Simulation summary

gaseous RuCpMe⁻, doublet, anion of: (cyclopentadienyl)(methyl)ruthenium
functional: ωB97M-V//ωB97X-D3(BJ)
remark: a ground state's spin is unsure
electronic energy of the quartet relative to the doublet: 0.05 eV

clean NiAl(110), C atom (bonded to 3 H and O; one of 4 alike) of intact adsorbed Ti(OMe)4, coverage 1.08 per nm²
functional: r2SCAN+rVV10
distance from C to its nearest bonded H neighbour: 1.09 Å
largest bond length d(C–H): 1.10 Å
r(C-O): 1.42 Å
height relative to the topmost heavy atom of the surface before adsorption: 3.1 Å